Simulation summary

intermetallic MnRhZn₂ (I4/mmm, tetragonal) was studied in r2SCAN meta-GGA, where its average Bader volume per Mn atom equals 11.4 Å3, its average Bader volume per Rh atom equals 18.2 Å3 and its average Bader volume per Zn atom equals 12.7 Å3.

strontium metagermanate (SrGeO₃) (P2₁/c, monoclinic) was studied in r2SCAN meta-GGA, where its average Bader volume per Sr atom equals 18.5 Å3, its average Bader volume per Ge atom equals 7.3 Å3 and its average Bader volume per O atom equals 16.8 Å3.

Within r2SCAN meta-GGA, intermetallic Mg₁₃Ga₂ (P1̄, triclinic) is found to have an average Bader volume per Mg atom of 17.7 Å3 and an average Bader volume per Ga atom of 49.5 Å3.

Within r2SCAN meta-GGA, intermetallic Zr₂MoPd (P4/mmm, tetragonal) is found to have an average Bader volume per Zr atom of 14.6 Å3, an average Bader volume per Mo atom of 22.1 Å3 and an average Bader volume per Pd atom of 22.3 Å3.

Within r2SCAN+rVV10, intermetallic Y₅CoBi₂ (Pnma, orthorhombic) is found to have an average Bader volume per Y atom of 19.6 Å3, an average Bader volume per Co atom of 34.3 Å3 and an average Bader volume per Bi atom of 43.0 Å3.

intermetallic SrSn₆Bi₂ (C2/m, monoclinic) was studied in r2SCAN+rVV10, where its average Bader volume per Sr atom equals 20.8 Å3, its average Bader volume per Sn atom equals 30.3 Å3 and its average Bader volume per Bi atom equals 35.4 Å3.

CsBa₂(N₃)₅ (Pnma, orthorhombic) was studied in r2SCAN meta-GGA, where its average Bader volume per Cs atom equals 35.9 Å3, its average Bader volume per Ba atom equals 24.8 Å3 and its average Bader volume per N atom equals 14.9 Å3.

Within r2SCAN meta-GGA, Ti₂VSb (titanium vanadium antimonide) (P4₂/mmc, tetragonal) is found to have an average Bader volume per Ti atom of 13.0 Å3, an average Bader volume per V atom of 14.7 Å3 and an average Bader volume per Sb atom of 27.1 Å3.

Within r2SCAN meta-GGA, intermetallic Fe₆Pd₁₂Zn (R3̄, rhombohedral) is found to have an average Bader volume per Fe atom of 11.1 Å3, an average Bader volume per Pd atom of 15.9 Å3 and an average Bader volume per Zn atom of 11.5 Å3.

intermetallic La₅PtIn₂ (Pbam, orthorhombic) was studied in r2SCAN meta-GGA, where its average Bader volume per La atom equals 27.8 Å3, its average Bader volume per Pt atom equals 37.6 Å3 and its average Bader volume per In atom equals 42.0 Å3.

MnFe(BO₃)₂ (P1̄, triclinic) was studied in r2SCAN+U, where its average Bader volume per Mn atom equals 7.8 Å3, its average Bader volume per Fe atom equals 7.6 Å3, its average Bader volume per B atom equals 1.4 Å3 and its average Bader volume per O atom equals 12.0 Å3.

La₂NiGeO₆ (P2₁/c, monoclinic) was studied in r2SCAN+U, where its average Bader volume per La atom equals 17.2 Å3, its average Bader volume per Ni atom equals 8.3 Å3, its average Bader volume per Ge atom equals 5.9 Å3 and its average Bader volume per O atom equals 11.5 Å3.

intermetallic BaLaSn₂ (Cmcm, orthorhombic) was studied in r2SCAN meta-GGA, where its average Bader volume per Ba atom equals 33.9 Å3, its average Bader volume per La atom equals 29.4 Å3 and its average Bader volume per Sn atom equals 40.8 Å3.

Within r2SCAN+rVV10, Ho3NTe3 (P21/c) is found to have an average Bader volume per Ho atom of 16.7 Å3, an average Bader volume per N atom of 16.1 Å3 and an average Bader volume per Te atom of 42.0 Å3.

K₂TlSbI₆ (R3, rhombohedral) was studied in r2SCAN+rVV10, where its average Bader volume per K atom equals 23.5 Å3, its average Bader volume per Tl atom equals 32.2 Å3, its average Bader volume per Sb atom equals 23.2 Å3 and its average Bader volume per I atom equals 54.9 Å3.

Within r2SCAN meta-GGA, cobalt cyanamide (CoCN₂) (P6₃/mmc, hexagonal) is found to have an average Bader volume per Co atom of 9.2 Å3, an average Bader volume per C atom of 6.0 Å3 and an average Bader volume per N atom of 12.8 Å3.

Within r2SCAN meta-GGA, intermetallic ZrPdCuAl (P6̄m2, hexagonal) is found to have an average Bader volume per Zr atom of 14.2 Å3, an average Bader volume per Pd atom of 23.5 Å3, an average Bader volume per Cu atom of 17.7 Å3 and an average Bader volume per Al atom of 9.7 Å3.

Within r2SCAN+rVV10, KHg₂Cl₅ (potassium mercury chloride) (Cmcm, orthorhombic) is found to have an average Bader volume per K atom of 21.4 Å3, an average Bader volume per Hg atom of 22.3 Å3 and an average Bader volume per Cl atom of 31.9 Å3.

Within r2SCAN+rVV10, La3As2S (Immm) is found to have an average Bader volume per La atom of 22.9 Å3, an average Bader volume per As atom of 34.7 Å3 and an average Bader volume per S atom of 30.2 Å3.

intermetallic Ba₅Al₅Sn (P6̄m2, hexagonal) was studied in r2SCAN meta-GGA, where its average Bader volume per Ba atom equals 31.0 Å3, its average Bader volume per Al atom equals 28.4 Å3 and its average Bader volume per Sn atom equals 60.9 Å3.

YSi₃N₅ (P2₁2₁2₁, orthorhombic) was studied in r2SCAN meta-GGA, where its average Bader volume per Y atom equals 14.1 Å3, its average Bader volume per Si atom equals 3.1 Å3 and its average Bader volume per N atom equals 15.7 Å3.

Within r2SCAN meta-GGA, Zr₆ON₂ (Pnnm, orthorhombic) is found to have an average Bader volume per Zr atom of 18.1 Å3, an average Bader volume per O atom of 10.8 Å3 and an average Bader volume per N atom of 12.3 Å3.

Co3Al3Si (R-3m) was studied in r2SCAN meta-GGA, where its average Bader volume per Co atom equals 18.2 Å3, its average Bader volume per Al atom equals 5.8 Å3 and its average Bader volume per Si atom equals 14.9 Å3.

TbHoZn2As2O2 (P4mm) was studied in r2SCAN meta-GGA, where its average Bader volume per Tb atom equals 15.2 Å3, its average Bader volume per Ho atom equals 14.6 Å3, its average Bader volume per Zn atom equals 13.6 Å3, its average Bader volume per As atom equals 27.5 Å3 and its average Bader volume per O atom equals 12.4 Å3.